DFT results

formula & method & remark & result \\
\hline
(B2O3)0.45(Al2O3)0.217(CaO)0.333 glass & r2SCAN with HSE06's shift & a learned potential made the glass & theoretical Tauc bandgap Eg 6.869 eV; index of refraction (n) for 633 nm light 1.584 \\
(SiO2)0.93(P2O5)0.07 glass & r2SCAN with HSE06's shift & a learned potential made the glass & theoretical Tauc bandgap Eg 7.914 eV; index of refraction (n) for 633 nm light 1.477 \\
amorphous Sb25Ge19Se56 & r2SCAN with HSE06's shift & a learned potential made the glass; this method failed a lab check: Tauc gap, between like materials & theoretical Tauc bandgap Eg 1.227 eV \\
amorphous Sn49Al26Si16Zn9 oxide & r2SCAN with HSE06's shift & a learned potential made the glass & theoretical Tauc bandgap Eg 3.190 eV; index of refraction (n) for 633 nm light 1.870 \\
(Ga2O3)0.026(HfO2)0.051(TeO2)0.923 glass & r2SCAN with HSE06's shift & a learned potential made the glass & theoretical Tauc bandgap Eg 3.473 eV; index of refraction (n) for 633 nm light 2.178 \\
(SiO2)0.738(BaO)0.236(B2O3)0.026 glass & r2SCAN with HSE06's shift & a learned potential made the glass & theoretical Tauc bandgap Eg 6.290 eV; index of refraction (n) for 633 nm light 1.563 \\
amorphous Si69Ca26Y5 oxynitride with 64% N & r2SCAN with HSE06's shift & a learned potential made the glass & theoretical Tauc bandgap Eg 4.675 eV; index of refraction (n) for 633 nm light 1.902 \\
Ga23Ge8Te48Se21 glass (at.%) & r2SCAN with HSE06's shift & a learned potential made the glass; this method failed a lab check: Tauc gap, between like materials & theoretical Tauc bandgap Eg 0.750 eV \\